Computed values

Q: What does RPBE give for a F–vacancy defect pair (F$_{i}$–Vac$_{Cu}$) in CuAl$_2$ in I4/mcm (remark: not checked against measurements; only metastable, as the same atoms are lower as a pair)?
A: The defect formation energy relative to the lowest-energy F site at the Cu-rich limit where a native defect becomes spontaneous is 1.37 eV, the defect formation energy relative to the lowest-energy F site at the Al-rich limit where a native defect becomes spontaneous is 0.62 eV and the ΔE$_f$ relative to the most stable F site (midpoint chemical potentials) is 1.00 eV.

Q: What does DFT (r2SCAN) give for interstitial K in zinc-blende ZnS in F-43m (remark: this charge state isn't settled)?
A: The nearest-neighbour distance d$_{NN}$ of K (neighbour: S), charge 0 is 2.65 angstrom.